Calculated properties

We ran HSE on manganese incorporated on the silicon sublattice in zinc blende silicon carbide (3C polytype, charge +1, spin 1, about Td symmetry, nucleus: Si with 4 C at 1.88 to 1.89 Å, 5.34 Å from the atom with the most spin, mean of 12 alike) (remark: may be spin-contaminated; the isotropic part lacks core polarization) and found that its smallest-magnitude principal value of the ²⁹Si hyperfine tensor is -0.68 MHz, its ²⁹Si principal hyperfine coupling constant (intermediate in magnitude) is -0.68 MHz and its largest-magnitude principal value of the ²⁹Si hyperfine tensor is -0.98 MHz.
We ran RPBE on rescaled r2SCAN geometries on a freestanding 0.67-nm-thick (101)-oriented thin film of tetragonal Al₃Os₂ (space group I4/mmm) (11 atomic layers, symmetric Al termination, as-cut d_12 = 0.59 Å to the subsurface Al layer, T = 300 K, I ∥ [010]) (remark: not checked against measurements) and found that its ballistic conductance per width G/W at -0.2 eV relative to the Fermi level is 4.76 G₀/nm, its ballistic conductance per width G/W at -0.1 eV relative to the Fermi level is 6.04 G₀/nm, its ballistic conductance per width G/W at +0.1 eV relative to the Fermi level is 4.17 G₀/nm and its ballistic conductance per width G/W at +0.2 eV relative to the Fermi level is 3.91 G₀/nm.
We ran r2SCAN+rVV10 on a lone Al adatom on 3% biaxially compressed Ir(111) and found that its shortest distance to an Ir atom at the transition state of the lowest-barrier hop is 2.40 Å, its height h at the TS of the most favorable hop, above the top atom of the clean surface is 2.03 Å, its Bader charge at the transition state for the most favourable hop is 1.32 e and its size of the adatom's Hirshfeld spin moment at the activated state of the easiest hop is 0.39 μ_B.
When the splitting of surface-bound SiClF into surface-bound SiCl and one fluorine adatom on the molybdenum/silicon-terminated (110) face of tetragonal MoSi₂ is calculated with harmonic transition-state theory on RPBE//rev-vdW-DF2, the base-10 logarithm of the forward reaction rate constant in s⁻¹ at 200 °C is 4.4, the base-10 logarithm of the forward reaction rate constant in s⁻¹ at 300 °C is 5.9, the base-10 logarithm of the forward reaction rate constant in s⁻¹ at 400 °C is 7.0 and the log10 of the reverse rate constant in s⁻¹ at 300 °C, per site at unit coverages is 7.0.
When C on Ga's site with added H near the interface of Si3N4 on the polar faces of GaN (d = 3.7 Å into GaN, interface 1: Ga-polar GaN(0001)/Si₃N₄) is calculated with HISS (remark: one site in one model; the passivant doesn't stay bonded at the defect; not checked against measurements), the passivation reaction energy relative to H₂ molecules, with the Fermi level at GaN midgap (negative if exothermic) is -1.32 eV.
When an individual Pd atom on an uncovered NiAl(110) substrate is calculated with transition-state theory on RPBE with r2SCAN+rVV10's prefactor (remark: the same calculation in r2SCAN+rVV10 missed its lab check on barriers), the per-path rate constant for hopping in the lowest-barrier direction at 25 °C is 2e+07 s⁻¹, the per-path rate constant for hopping in the lowest-barrier direction at 100 °C is 2e+08 s⁻¹, the per-path rate constant for hopping in the lowest-barrier direction at 250 °C is 2.9e+09 s⁻¹ and the per-path rate constant for hopping in the lowest-barrier direction at 400 °C is 1.3e+10 s⁻¹.
We ran HSE on nitrogen incorporated on the oxygen sublattice neighboring hafnium incorporated on the yttrium sublattice in cubic yttrium oxide (charge +1, spin 1/2, on the Y site with 6 O at a mean 2.28 Å, about C1 symmetry, nucleus: Y with 5 O at 2.24 to 2.33 Å and 1 N at 2.40 Å, 2.4 Å from the atom with the most spin) (remark: the isotropic part lacks core polarization) and found that its isotropic hyperfine constant a of yttrium-89 is 5.72 MHz and its ⁸⁹Y uniaxial hyperfine constant (A∥ − a_iso)/2 is -0.33 MHz.
We ran PBEsol ΔSCF on r2SCAN geometries on Ga on As's site next to a vacancy of As in zinc-blende GaAs (space group F-43m) (charge +1, atom: As with 4 Ga at 2.41 to 2.50 Å, 4.6 Å from the defect) (remark: such values missed their lab check; one k-point can split like atoms by about 0.3 eV) and found that its As 3d BE shift vs. pristine crystal is 0.29 eV.